Task: estimate the r2SCAN+D3(BJ) result for monoclinic Hf2ZrSeS5 [Cm] (remark: doubtful).
Answer: electron effective mass 0.63 m_e

Q: What does vdW-DF give for Tl4ZrSe4 [C2/m] (remark: doubtful)?
A: The electron effective mass is 0.60 m_e.

Task: estimate the DFT-PBEsol result for triclinic B5P2AsBiSb [P1].
Answer: electron effective mass 0.28 m_e

Q: What does rVV10 give for rhombohedral SnZrHfS6 [R3] (remark: doubtful: the gap is so narrow that the bands may be inverted)?
A: The electron effective mass is 0.61 m_e.

Task: estimate the DFT (LDA) result for a two-dimensional (2D) nanosheet of monoclinic Bi4Sb2Se4Te5 [Cm] (2 layers thick).
Answer: electron effective mass 0.10 m_e

Task: estimate the DFT-PBEsol result for tetragonal MnTl2Cl2Br4 [I4/mmm].
Answer: electron effective mass 0.51 m_e

Task: estimate the PBEsol+D3 result for triclinic Cu3Na3P2Se4S4 [P1].
Answer: electron effective mass 0.27 m_e

Q: What does rev-vdW-DF2 give for InAlS2Se [Cmc21]?
A: The electron effective mass is 0.21 m_e.

Q: What does DFT (LDA) give for tetragonal LuLiF4?
A: The electron effective mass is 0.55 m_e.

Task: estimate the vdW-DF-cx result for orthorhombic RbCsTe3 [Cmc2_1].
Answer: electron effective mass 0.63 m_e

Task: estimate the LDA+U result for tetragonal VY2AsO8 [I-4m2].
Answer: electron effective mass 2.17 m_e

Q: What does DFT-PBEsol give for monoclinic Bi2ScS4Cl [C2/m] (remark: doubtful: it relaxed to a cell whose proportions differ from the given one's by over 8%)?
A: The electron effective mass is 0.25 m_e.